{"compound": "RbSmS2(10-14)/tetragonal BaTiO3(210)", "method": "r2SCAN+rVV10", "work of separation [J/m2]": 1.32, "shortest interfacial contact distance [Å]": 2.35, "interface dipole potential step ΔV [eV]": -0.200}
{"compound": "AlInP2(100) [zincblende (110)] grown on WSe2(0001), coincidence cell 2", "method": "r2SCAN+rVV10 with HSE06 band edges", "VBM of AlInP2 relative to WSe2 [eV]": -0.580, "CBM of AlInP2 relative to WSe2 [eV]": 0.191}
{"compound": "Pm-3m HfIr3(100) on Fm-3m LaN(100)", "method": "r2SCAN+rVV10", "remark": "this method failed a lab check: work of separation", "work of separation [J/m2]": 3.15}
{"compound": "Pm-3m LaZn(110) on P4mm BaTiO3(100)", "method": "r2SCAN+rVV10 with HSE06 band edges", "remark": "this method failed a lab check: a barrier's change between two metals on one substrate", "Schottky barrier to the conduction band [eV]": 0.0550, "Schottky barrier to the valence band [eV]": 3.23}
{"compound": "hexagonal La(0001)/LaMg(111)", "method": "r2SCAN+rVV10", "work of separation [J/m2]": 1.64, "shortest interfacial contact distance [Å]": 3.07, "Φ(La) − Φ(LaMg) [eV]": 0.876}
{"compound": "GaP(110) grown on HfSe3(001)", "method": "r2SCAN+rVV10 with HSE06 band edges", "VBM of GaP relative to HfSe3 [eV]": 0.576, "CBM of GaP relative to HfSe3 [eV]": 1.96}
{"compound": "Mo2C(010)/SrSi6N8(010) stack", "method": "r2SCAN+rVV10 with HSE06 band edges", "remark": "this method failed a lab check: a barrier's change between two metals on one substrate", "Schottky barrier to the conduction band [eV]": 2.10, "Schottky barrier to the valence band [eV]": 2.34}
{"compound": "NiAs-type IrSb", "method": "r2SCAN+rVV10", "average volume per atom [Å^3/atom]": 19.4}
{"compound": "NiAs(10-10)/TiC(100)", "method": "r2SCAN+rVV10", "work of separation [J/m2]": 1.70, "shortest interfacial contact distance [Å]": 1.89, "Φ(NiAs) − Φ(TiC) [eV]": 0.481}
{"compound": "Pmn21 Cu2HgSiSe4(110) on R-3m RbHoSe2(10-11)", "method": "r2SCAN+rVV10", "work of separation [J/m2]": 0.435, "shortest interfacial contact distance [Å]": 2.39, "interface dipole potential step ΔV [eV]": 1.19}
{"compound": "monolayer BiOCl on TiC(100)", "method": "r2SCAN+rVV10 with HSE06 band edges", "remark": "this method failed a lab check: a barrier's change between two contacts, against spectra", "Schottky barrier to the valence band [eV]": 3.62}
{"compound": "NaCl-type LaN", "method": "r2SCAN meta-GGA", "E_f [eV/atom]": -1.52, "measured": "formation enthalpy = -72 kcal/mol (NaCl type)"}